First-principles data

According to vdW-DF2, Mn₂Pd₃Al in P4mm (FM) has a density of states within about 0.4 eV of the Fermi level of 0.521 states/eV per atom, a spin polarisation near the Fermi level of -20.67 % and a largest spin moment on one atom of 3.893 μB. At the HLE17 level, TiNb₄C₄ in I4/m (uniaxial ε_[110] = +2%, ε⊥ = 0) shows a density of states within about 0.2 eV of the Fermi level of 0.482 states/eV per atom.